Simulation summary

- trigonal ordered Ta₀.₅Nb₀.₅P (P3m1): MACE-MPA-0 (machine-learned potential) single-crystal elastic constant C44 73.24 GPa, Poisson's ratio (Voigt–Reuss–Hill average) 0.277, polycrystalline longitudinal sound velocity 5.474 km/s, speed of sound (shear waves, polycrystal) 3.039 km/s, Debye temperature derived from elastic moduli 401.9 K
- WNbSe4 (P-6m2): optB88-vdW (remark: doubtful: it includes the strain energy of another functional's geometry) formation energy from the elements -0.66 eV/atom
- trigonal HgPbSTe (P3m1): r²SCAN (remark: without LO-TO splitting) highest Γ-point phonon frequency 186 1/cm
- cubic Al₂LiNi (Fm3̄m), P = 8 GPa: MS2 DOS near EF (about ±0.2 eV) 0.236 states/eV per atom, mean magnitude of the group velocity on the Fermi surface 9.536 10⁵ m/s
- tetragonal Ba₃HfO₉Zr₂ (P4/mmm): r²SCAN atomic volume 14.7 Å^3/atom
- tetragonal HfO₄Sn (P4/nbm): GLLB-SC me* 0.43 m_e
- orthorhombic I₂OSr₂ (Cmmm): SevenNet-0+D3(BJ) (machine-learned potential) (remark: without LO-TO splitting) highest Γ-point phonon frequency 343 1/cm
- tetragonal AlLa₂O₆Sc (P4/mmm), P = 3 GPa: PET-OMat-S (machine-learned potential) atomic volume 12.1 Å^3/atom
- monoclinic ordered Ga₀.₇₅Al₀.₂₅N (Pm), biaxial ε∥ = -0.75%, (001) plane: PBE+D3(BJ) me* 0.21 m_e
- tetragonal C₂Cr₃Fe₃Ni₂ (P4̄m2), ε_[110] = -1.6%, uniaxial: PBEsol (remark: doubtful) lattice parameter a 3.711 angstrom, lattice constant c 7.485 angstrom, density 7.492 g/cm3, mean NN distance 2.005 angstrom, shortest center-to-vertex distance in the Ni coordination polyhedron 2.589 angstrom, distance from Ni to its farthest first-shell neighbor 2.683 angstrom
- orthorhombic CoFeNi₂ (Pmm2), biaxial ε∥ = +1.6%, (010) plane: PBEsol atomic volume 10.7 Å^3/atom
- R-Nb2O5 (C2/m), -1% biaxial strain in the (001) plane: HSE06@PBE (remark: doubtful: the result may owe much to the strain of another method's geometry) calculated band gap 4.48 eV [lab value: unstrained Nb2O5 (phase not stated): band gap = 3.48 eV]
- CInZr₂ MAX phase, +2% equibiaxial strain in (0001), other strain components zero: PBEsol strain energy 13.97 meV/atom, avg. in-plane stress (+ = tension) 6.132 GPa
- NiAs-type MoN (P6₃/mmc), -2.25% equibiaxial strain in (112̄0), other strain components zero: CHGNet 0.3.0 (machine-learned potential) strain energy 25.92 meV/atom, avg. in-plane stress (+ = tension) -18.52 GPa
- SrRuO3 (Imma): r²SCAN (remark: doubtful: it includes the strain energy of another functional's geometry) formation energy from the elements -2.05 eV/atom
- tetragonal ordered ZnSe₀.₈Te₀.₂ (I4̄m2): HSE06 calculated direct gap Eg,dir 2.077 eV